Computed values

Calculations on NaAgCdS2 (P3m1) with r2SCAN+rVV10 yield a magnetic moment of 0.00 μB per atom.

Calculations on KNaCl2 (R-3m) with DFT-HSE06 yield a theoretical band gap of 6.56 eV.

Calculations on Zr5H8 (I4/m) with DFT-PBEsol yield a bulk modulus of 137 GPa.

Calculations on BaRh5As3 (Cmcm) with DFT-r2SCAN yield a bulk modulus of 148 GPa.

With DFT-r2SCAN, we obtain for GdV2O4 (I41/amd) a largest atomic moment of 6.82 μB, a magnetisation of 0.00 T and a lead of parallel spins over the best other order of -71 meV per magnetic atom.

Calculations on Fe5CoGa2 (P-4m2) (double counting: fixed, bands: pbesol, kelvin: 600) with PBEsol+DMFT at 600 K with a fixed double counting, paramagnetic yield a paramagnet's gap by DMFT of 0.0 eV, a paramagnet's largest lasting local moment along one axis by DMFT of 2.33 μB and a largest instantaneous local moment along one axis by DMFT of 2.62 μB.

With DFT-r2SCAN, we obtain for the (011) facet of Fe3Al2Si4 (Cmcm) (no spin) a work function of 4.46 eV.

With DFT-HSE06, we obtain for AgAl(SO4)2 (C2/m) a theoretical least direct gap of 5.79 eV.

With DFT-r2SCAN, we obtain for cadmium thiochromite thiospinel a density of 4.21 g/cm³, an energy above competing phases of -38 meV/atom and a cohesive energy of 3.85 eV/atom. In the lab, CdCr2S4 (Fd-3m) shows a density of 4.23 g/cm³ (spinel, experimental density).

Calculations on Fe2Co3Si (P-3m1) with DFT-r2SCAN yield a shear modulus of 122 GPa and a Young's modulus of 307 GPa.

Calculations on CaLaFeWO6 (P1) with r2SCAN+U yield a magnetic moment of 0.00 μB per atom.

With DFT-r2SCAN, we obtain for LiScGe (P4/nmm) a shear modulus of 49 GPa and a Young's modulus of 117 GPa.

Calculations on the (110) facet of Nowotny–Juza lithium zinc phosphide with DFT-r2SCAN yield a surface energy of 0.39 J/m².

With rev-vdW-DF2, we obtain for Bi2SeS2 (R-3m) a density of 6.85 g/cm³ and an energy above competing phases of 35 meV/atom.

Calculations on CdGaPS (R3m) with diffusion Monte Carlo on cohesion (with LDA's fixed nodes) yield a cohesive energy by diffusion Monte Carlo of 3.14 eV per atom.

With r2SCAN linear response, Monte Carlo, we obtain for FeRh2Cd (P4/mmm) (transition: Curie) a Curie temperature by linear response of 918 K.